When a Cd atom occupying an Al lattice site in AlCoMn2 (F-43m, No. 216) (1 in every 8 substituted) is calculated with DFT (PBEsol) (remark: doubtful), the net spin moment of the cell is 15.09 μB and the largest spin moment on one atom is 2.561 μB.

When Ge substituting for As in ZnSiPAs (I212121) (1 in 8) is calculated with optPBE-vdW (remark: doubtful), the net spin moment of the cell is 0.180 μB and the largest spin moment on one atom is 0.043 μB.

We ran r2SCAN+D3(BJ) on a neutral I vacancy (site 3 of 3) in PbCa2I6 (R-3m, No. 166) (simulation box of 36 atoms) and found that its net spin moment of the cell is 1 μB and its largest spin moment on one atom is 0.110 μB.

When a neutral Ga vacancy (site 3 of 3) in Al3Ga3P4As2 (Cm, No. 8) (simulation box of 36 atoms) is calculated with DFT (PBEsol) (remark: doubtful: the moment doesn't fit the electron count, so bands are partly filled on this k-mesh), the net spin moment of the cell is 0.811 μB and the largest spin moment on one atom is 0.153 μB.

When a Cd atom occupying an In lattice site (site 1 of 2) in ordered In0.5Ga0.5Se0.25Te0.75 (P3m1, No. 156) (1 in every 8 substituted) is calculated with OFR2 (remark: doubtful: the moment doesn't fit the electron count, so bands are partly filled on this k-mesh), the net spin moment of the cell is 0.775 μB and the largest spin moment on one atom is 0.046 μB.

When a neutral In-on-Sb antisite defect in InSr2SbO6 (P21/c, No. 14) (simulation box of 40 atoms) is calculated with DFT (r2SCAN), the net spin moment of the cell is 2 μB and the largest spin moment on one atom is 0.218 μB.

When a Cs atom occupying a Ba lattice site in NiBa3O4 (R-3c, No. 167) (1 in every 12 substituted) is calculated with DFT (r2SCAN), the net spin moment of the cell is 9 μB and the largest spin moment on one atom is 1.516 μB.

When a neutral F interstitial in CoLa2CaO6 (R-3, No. 148) (simulation box of 30 atoms) is calculated with HISS, the net spin moment of the cell is 2 μB and the largest spin moment on one atom is 1.060 μB.

When a P atom occupying an O lattice site (site 2 of 3) in SO3 (P21/c, No. 14) (1 in every 24 substituted) is calculated with DFT (LDA), the net spin moment of the cell is 1 μB and the largest spin moment on one atom is 0.377 μB.

When a N atom occupying a S lattice site (site 2 of 3) in a sheet of ordered SnS1.2Se0.8 (1 in every 12 substituted) is calculated with DFT (r2SCAN), the net spin moment of the cell is 1 μB and the largest spin moment on one atom is 0.765 μB.

When a Fe atom occupying a Cd lattice site in chalcopyrite SnCdAs2 (I-42d, No. 122) (1 in every 8 substituted) is calculated with DFT (r2SCAN), the net spin moment of the cell is 3.999 μB and the largest spin moment on one atom is 3.325 μB.

When a neutral As vacancy in H2MnAsO5 (C2/c, No. 15) (simulation box of 36 atoms) is calculated with PBEsol+SOC (remark: not the ground state), the net spin moment of the cell is 10.99 μB, the largest spin moment on one atom is 3.008 μB and the largest orbital moment on one atom, in size is 0.033 μB.